Computed values

formula; space group; system; theory; computed band gap [eV]
LiTiO2; I4_1/amd; (1 0 0) face, slab thickness = 10.2 Å; PBEsol; 0.00